compound; symmetry; functional; theoretical largest energy gap near the Fermi level [eV]; theoretical HOMO-LUMO energy gap ΔE_HL [eV]
Zn3SSe2; I-4m2; r2SCAN+D3(BJ)-ATM; 2.112; 2.112